First-principles data

crystal, system, functional, remark, quadrupole coupling C_Q of ¹⁷O [MHz], field-gradient asymmetry η
amorphous InGaZnO4 of low density (4.75 g/cm³), "O atom (neighbours Ga at 1.85 Å (which has 4 O), Ga at 1.89 Å (3 O), In at 2.21 Å (5 O), In at 2.58 Å (5 O); 3.02 Å from the defect) at interstitial H (charge -1; as H on metal; nearest metals Ga at 1.5 Å, Ga at 3.2 Å and In at 4.0 Å)", LAK on r2SCAN geometries, "such values missed their lab check; a learned potential made the glass; usually not the lowest form at this charge; the sign means little, as η is near 1", -3.00, 0.93